DFT results

| compound | system | functional | remark | stable charge across the gap of In0.5Ga0.5As [e] |
|---|---|---|---|---|
| V_As + H near the Al2O3/In0.5Ga0.5As(001) interface with cation termination | 7.9 Å into the In0.5Ga0.5As from interface 1, the upper cation-terminated (001) face of In0.5Ga0.5As against Al2O3 | TASK | one site in one model; shallow levels aren't counted | 0.00 |